First-principles data

| formula | system | theory | remark | initial-state In 1s binding-energy shift (relative to its element's mean in the defect-free film) [eV] | initial-state In 1s binding-energy shift (relative to the same atom without the defect) [eV] |
|---|---|---|---|---|---|
| amorphous form of InGaZnO4 | In atom (bonded to 6 O; 3.63 Å from the defect) at interstitial H (charge +1; as a hydroxyl; nearest metals In at 2.6 Å, In at 2.7 Å, Ga at 3.0 Å, Ga at 3.0 Å and Zn at 3.4 Å) | r²SCAN | not checked against measurements; a learned potential made the glass; without the cell's charged background, about 0.2 eV higher per unit of positive charge; with the core hole its sign may differ | -0.37 | -0.05 |